{"formula": "SnCO4", "sg": "I-4", "case": "-1.2% biaxial strain in the (001) plane", "xc": "DFT (PBE)", "cell parameter a [Å]": 4.784, "c-axis lattice parameter [Å]": 6.849, "ρ_calc [g/cm³]": 4.126, "average nearest-neighbor distance ⟨dNN⟩ [Å]": 1.503, "shortest center-to-vertex distance in the Sn coordination polyhedron [Å]": 1.998, "distance from tin to the furthest atom in its first coordination sphere [Å]": 1.998}
{"formula": "Sn₄C₃Ge", "sg": "P3m1", "case": "biaxially strained by -0.75% in the (11-20) plane", "xc": "DFT (PBEsol)", "cell parameter a [Å]": 3.654, "c-axis lattice parameter [Å]": 12.59, "ρ_calc [g/cm³]": 6.603, "average nearest-neighbor distance ⟨dNN⟩ [Å]": 2.233, "shortest center-to-vertex distance in the C coordination polyhedron [Å]": 2.178, "distance from carbon to the furthest atom in its first coordination sphere [Å]": 2.226}
{"formula": "Bi₂Se₂Te", "case": "ultrathin sheet", "xc": "DFT (PBE)", "cell parameter a [Å]": 4.271, "average nearest-neighbor distance ⟨dNN⟩ [Å]": 2.969, "thickness between the outermost atoms [Å]": 7.315, "shortest center-to-vertex distance in the Te coordination polyhedron [Å]": 3.267, "distance from tellurium to the furthest atom in its first coordination sphere [Å]": 3.267}
{"formula": "Ta2NbVO10", "sg": "Pmm2", "xc": "DFT (PBEsol)", "cell parameter a [Å]": 3.731, "b [Å]": 7.307, "c-axis lattice parameter [Å]": 6.132, "ρ_calc [g/cm³]": 6.613, "average nearest-neighbor distance ⟨dNN⟩ [Å]": 1.874}
{"formula": "Ag₃Cu₂NiSn₂", "sg": "Amm2", "xc": "DFT (PBEsol)", "cell parameter a [Å]": 4.447, "b [Å]": 5.654, "c-axis lattice parameter [Å]": 10.10, "ρ_calc [g/cm³]": 9.765, "average nearest-neighbor distance ⟨dNN⟩ [Å]": 2.698, "shortest center-to-vertex distance in the Cu coordination polyhedron [Å]": 2.606}
{"formula": "Ti₇C₃N₄", "sg": "I4mm", "xc": "DFT (PBEsol)", "cell parameter a [Å]": 2.999, "c-axis lattice parameter [Å]": 29.74, "ρ_calc [g/cm³]": 5.304, "average nearest-neighbor distance ⟨dNN⟩ [Å]": 2.110, "shortest center-to-vertex distance in the Ti coordination polyhedron [Å]": 2.092, "distance from titanium to the furthest atom in its first coordination sphere [Å]": 2.157}
{"formula": "PbGe₇", "sg": "P3m1", "case": "uniaxially strained by +1% along [0001]", "xc": "DFT (PBE)", "cell parameter a [Å]": 4.161, "c-axis lattice parameter [Å]": 13.99, "ρ_calc [g/cm³]": 5.663, "average nearest-neighbor distance ⟨dNN⟩ [Å]": 2.544, "shortest center-to-vertex distance in the Pb coordination polyhedron [Å]": 2.680, "distance from lead to the furthest atom in its first coordination sphere [Å]": 2.774}
{"formula": "η2-AlCu", "xc": "DFT (PBE)", "cell parameter a [Å]": 12.11, "b [Å]": 4.101, "c-axis lattice parameter [Å]": 6.926, "ρ_calc [g/cm³]": 5.318, "average nearest-neighbor distance ⟨dNN⟩ [Å]": 2.474, "cell angle beta (conventional cell) [degrees]": 124.7, "experiment": "density 5.31 g/cm³ (η)"}
{"formula": "rutile GeO2", "sg": "P42/mnm", "case": "-1.5% biaxial strain in the (001) plane", "xc": "DFT (PBE)", "cell parameter a [Å]": 4.419, "c-axis lattice parameter [Å]": 2.936, "ρ_calc [g/cm³]": 6.061, "average nearest-neighbor distance ⟨dNN⟩ [Å]": 1.904, "shortest center-to-vertex distance in the Ge coordination polyhedron [Å]": 1.904, "distance from germanium to the furthest atom in its first coordination sphere [Å]": 1.912, "experiment": "unstrained GeO2 (rutile, P42/mnm): density 6.28 g/cm³ (298 K); unstrained GeO2 (tetragonal, P42/mnm): a = 4.4, c = 2.9 Å"}
{"formula": "CdCoCr₄O₈", "sg": "F-43m", "xc": "PBE+U", "cell parameter a [Å]": 8.626}
{"formula": "Pb₂SSe", "sg": "R-3m", "xc": "DFT (PBE)", "cell parameter a [Å]": 4.321, "c-axis lattice parameter [Å]": 21.17, "ρ_calc [g/cm³]": 7.644, "average nearest-neighbor distance ⟨dNN⟩ [Å]": 3.037, "shortest center-to-vertex distance in the Se coordination polyhedron [Å]": 3.095, "distance from selenium to the furthest atom in its first coordination sphere [Å]": 3.095}
{"formula": "V4N", "sg": "Pm-3m", "xc": "DFT (PBEsol)", "cell parameter a [Å]": 3.896, "ρ_calc [g/cm³]": 6.113, "average nearest-neighbor distance ⟨dNN⟩ [Å]": 2.110}
{"formula": "BaPbTiSnO₆", "sg": "P4₂/mmc", "case": "uniaxially strained by -0.8% along [001]", "xc": "DFT (PBE)", "cell parameter a [Å]": 5.772, "c-axis lattice parameter [Å]": 8.083, "ρ_calc [g/cm³]": 7.486, "average nearest-neighbor distance ⟨dNN⟩ [Å]": 2.168, "shortest center-to-vertex distance in the Ti coordination polyhedron [Å]": 1.969, "distance from titanium to the furthest atom in its first coordination sphere [Å]": 1.990}
{"formula": "Mg₂CdZnO₄", "sg": "Pm", "xc": "DFT (r2SCAN)", "cell parameter a [Å]": 5.326, "b [Å]": 3.319, "c-axis lattice parameter [Å]": 5.836, "ρ_calc [g/cm³]": 4.675, "average nearest-neighbor distance ⟨dNN⟩ [Å]": 1.994, "cell angle beta (conventional cell) [degrees]": 90.41}
{"formula": "Hf₃CrC₂N₂", "sg": "P4mm", "case": "biaxially strained by +1% in the (001) plane", "xc": "DFT (PBE)", "cell parameter a [Å]": 3.251, "c-axis lattice parameter [Å]": 8.943, "ρ_calc [g/cm³]": 11.24, "average nearest-neighbor distance ⟨dNN⟩ [Å]": 2.167, "shortest center-to-vertex distance in the C coordination polyhedron [Å]": 2.092, "distance from carbon to the furthest atom in its first coordination sphere [Å]": 2.393}
{"formula": "In3GaTe4", "sg": "I422", "case": "+1.5% biaxial strain in the (110) plane", "xc": "DFT (r2SCAN)", "cell parameter a [Å]": 8.495, "c-axis lattice parameter [Å]": 7.294, "ρ_calc [g/cm³]": 5.834, "average nearest-neighbor distance ⟨dNN⟩ [Å]": 3.024, "shortest center-to-vertex distance in the Te coordination polyhedron [Å]": 2.834, "distance from tellurium to the furthest atom in its first coordination sphere [Å]": 2.842}